Calculated properties

Mg5Bi, (10-10) film, about 8 Å thick ({11-20} on the underlying hexagonal axes), with Cd for the outermost Mg by PBEsol => mean nearest-neighbour (NN) spacing 2.958 Å, thickness between the outermost atoms 6.858 Å, nearest-neighbour distance from a substitution site to the rest of the slab 2.865 Å